Sn3Ge2S10 (P-3m1); DFT-HSE06; calculated smallest direct gap: 1.634 eV
ZnGeP₂ (I4̄2d), on the lattice of ZnGeAs2; PBE0; calculated smallest direct gap: 2.049 eV; vs experiment: unstrained ZnGeP2 (chalcopyrite, I-42d): smallest direct gap 2.34 eV (298 K, at Gamma)